| Crystal | Symmetry | System | Theory | Remark | Surface energy [J/m²] |
|---|---|---|---|---|---|
| Sc2Co2Si | C2/c | (100) surface, 12.7 Å film | r2SCAN | - | 1.93 |
| (001) AgAs2 surface | P21/c, #14 | 15.4 Å thick film | sX-LDA | doubtful: it includes the strain energy of another functional's geometry | 0.95 |